DFT results

| crystal | space group | case | theory | remark | result | lab value |
|---|---|---|---|---|---|---|
| In$_3$AlO$_6$ | R3, no. 146 | biaxially strained by -0.8% in the (0001) plane | SevenNet-l3i5 (machine-learned potential) | - | volume 11.8 Å³ per atom | - |
| PbCdCl$_4$ | P4/mmm, no. 123 | - | PBE | without LO-TO splitting | highest zone-center phonon 221 cm⁻¹ | - |
| Pd$_2$SeTe | P$\bar{6}$m2, no. 187 | - | PBEsol | - | density of states within about 0.2 eV of the Fermi level 0.546 states/eV per atom | - |
| B$_2$NAs | P3m1, no. 156 | - | LDA | - | bulk modulus 201 GPa | - |
| Ni$_4$GeSi$_3$ | R3, no. 146 | biaxially strained by +0.5% in the (0001) plane | LDA | - | density of states within about 0.2 eV of the Fermi level 0.327 states/eV per atom; energy relative to the unstrained cell 0.472 meV/atom; mean in-plane stress, positive in tension 1.306 GPa | - |
| Pt$_3$CoGeSi$_3$ | Pm, no. 6 | biaxially strained by -0.5% in the (001) plane | r2SCAN+rVV10 | - | calculated band gap 0.00 eV | - |
| ScSbSe$_2$Te | R3m, no. 160 | - | SevenNet-0+D3(BJ) (machine-learned potential) | - | formation energy -0.88 eV per atom | - |
| AgCu$_3$O$_2$ | R$\bar{3}$m, no. 166 | - | PBEsol | - | volume 13.8 Å³ per atom | - |
| Hf$_4$ZrSe$_{10}$ | - | atomically thin sheet, biaxially strained in plane by +1.2% | r2SCAN | - | calculated band gap 1.09 eV | - |
| Sr3HfTi2O9 | P4/mmm | -1.2% uniaxial strain along [001] | r2SCAN | - | volume 12.6 Å³ per atom | - |
| AlSc$_3$O$_6$ | R3, no. 146 | +3% axial strain in the [0001] direction | HSE06 | - | calculated band gap 6.18 eV | - |
| WSbI | P$\bar{6}$m2, no. 187 | - | LDA | - | density of states within about 0.2 eV of the Fermi level 0.922 states/eV per atom | - |
| Al$_4$SbAs$_3$ | P$\bar{4}$3m, no. 215 | -1.5% axial strain in the [001] direction | SCAN | - | hole mass (harmonic mean over directions) 0.214 m_e | - |
| Sn4SSeTe2 | Pm | - | HSE03 | - | calculated smallest direct gap 1.116 eV | - |
| TlNaF$_2$ | R$\bar{3}$m, no. 166 | - | PBEsol | - | calculated band gap 2.38 eV | - |
| alpha-quartz GeO2 | P3121 | - | PBEsol | - | calculated band gap 3.37 eV | band gap 6.6 eV (hexagonal, quartz type) |